With TASK, we obtain for an As dangling bond (backed by one As, one Ga and one In) with added F near the interface of Al2O3 on As-terminated In0.5Ga0.5As(001) (0.9 Å into the In0.5Ga0.5As from interface 1, the upper As-terminated (001) face of In0.5Ga0.5As against Al2O3) (remark: one site in one model; one charge is only metastable; a lower structure may be missing; the passivant doesn't stay bonded at the defect; the defect moves or rebonds away from this site; the same calculation in HSE06 missed its lab check) a transition level above valence band of In0.5Ga0.5As (0/-1) of -0.43 eV.